Q: What does r2SCAN give for the (100) surface of CsRbBr2F2 (space group I4mm) (8.3 Å film)?
A: The E_vac − E_VBM is 4.78 eV.

Task: estimate the PET-OMAD-S (machine-learned potential) result for a neutral Ru-on-Ta antisite in orthorhombic TaRuSi (space group Pnma) (24-atom cell, μi = μi(pure element)).
Answer: ΔEf 0.91 eV

Task: estimate the HSE06 result for a Hg substitutional on In (site 1 of 3) in trigonal Sc2In3GaN6 (space group P3m1) (on 1 of 9 sublattice sites).
Answer: theoretical largest spacing between adjacent energy levels near the Fermi level 1.671 eV, theoretical energy gap between occupied and unoccupied states 0.000 eV, total spin magnetic moment of the cell 1 μB and highest spin moment of any atom 0.154 μB

Task: estimate the BLYP result for tetragonal CoGe2 (space group I4/mcm).
Answer: density of states within about 0.2 eV of the Fermi energy 0.434 states/eV per atom